{"compound": "Mo", "space_group": "Im-3m, No. 229", "system": "randomly distributed substitutional Mn on Mo sites, 3.0 per 100 lattice sites, begun with parallel moments", "method": "PBEsol", "density [g/cm³]": 10.4, "volume change from the perfect crystal with as many sites (uncertain by 0.5 points or more) [%]": -0.7}
{"compound": "an O vacancy with added N near the interface of amorphous SiO2 on amorphous InGaZnO4", "system": "6.3 Å into the amorphous InGaZnO4 from interface 2", "method": "HSE06", "remark": "one site in one model; its depth differs with its charge", "net spin moment (charge state +5) [μB]": 0.00, "length of the N atom's shortest bond, to O (charge state +5) [Å]": 1.204, "intrinsic atomic orbital (IAO) charge of the N atom (charge state +5) [e]": 0.27}
{"compound": "non-crystalline In–Ga–Zn oxide with [In]:[Ga]:[Zn] = 5:1:3", "system": "In atom (bonded to 5 O; to 6 O without the defect; 2.67 Å from the defect) at interstitial H (charge -1; as a hydroxyl; nearest metals Ga at 2.3 Å, Zn at 2.4 Å, In at 2.7 Å, Zn at 2.8 Å and In at 2.9 Å)", "method": "r2SCAN", "remark": "not checked against measurements; a learned potential made the glass; it may ionize in a larger cell; metals trap two of the electrons, and in HSE06 such forms are almost never as stable as charge +1; includes a lasting rearrangement of the glass; without the cell's charged background, about 0.2 eV higher per unit of positive charge; with the core hole its sign may differ", "initial-state In 1s binding-energy shift (relative to its element's mean in the defect-free film) [eV]": 0.14, "initial-state In 1s binding-energy shift (relative to the same atom without the defect) [eV]": 0.59}
{"compound": "TiSi2", "space_group": "Cmcm", "system": "B migration by the interstitial mechanism, on the way B takes a site of Si and pushes that atom out, in the slowest direction, along [010]", "method": "RPBE + harmonic transition-state theory on rescaled r2SCAN geometries and vibrations", "remark": "not checked against measurements; one hop wasn't confirmed by a DFT saddle, so a barrier may be higher; most of the impurity would be trapped at vacancies, so a measured diffusivity would be lower; reaching this path from the most stable site may cost more", "log10 of the diffusivity in m²/s (100 °C)": -25.5, "log10 of the diffusivity in m²/s (400 °C)": -16.4, "log10 of the diffusivity in m²/s (800 °C)": -12.2, "activation energy of diffusion (Arrhenius slope at 400 °C) [eV]": 1.51, "log10 of the diffusion prefactor D0 in m²/s (400 °C)": -5.1}
{"compound": "reaction Co(iPr-amd)2* → Co(CH3CH(CH2)NC(CH3)NCH(CH3)CH3)(iPr-amd)* + H* on Co/Si-terminated CoSi(100) precovered with 0.6 iPr-amd per nm²", "system": "1.56 nm² cell, iPr-amd: N,N'-diisopropylacetamidinate", "method": "optB88-vdW//rev-vdW-DF2", "remark": "the same calculation in rev-vdW-DF2 missed its lab check on clean surfaces' barriers; the barrier may be far too high, as the path may not begin at the reactant's lowest pose; the clean surface was searched harder than the layer; it binds differently on the clean surface", "energy of the transition state less that on the clean surface, both relative to the gas [eV]": 2.15}
{"compound": "diffusion of the pair of substitutional W and a vacancy on Ni sites in bulk CsCl-type NiAl", "method": "r2SCAN", "remark": "not checked against measurements", "migration barrier [eV]": 2.73}
{"compound": "bare amorphous HfO2 surface", "system": "etch step COF2(g) → COF (on 1 Hf and 1 O) + F (on 2 Hf), with the surface's O-Hf formed, and Hf-O and O-Hf parted (COF2 breaking its C-F bond), 1.19 nm² cell", "method": "rev-vdW-DF2//r2SCAN+rVV10", "remark": "not checked against measurements; one patch of a glass that a learned potential made", "adsorption energy before reaction (negative if bound) [eV]": -0.91, "reaction energy (from the separated reactants to the product) [eV]": -2.61}
{"compound": "ZrSi2", "space_group": "Cmcm, No. 63", "system": "Ta at an interstitial site", "method": "r2SCAN", "remark": "not checked against measurements", "solution energy (against bulk Ta) [eV]": 2.61}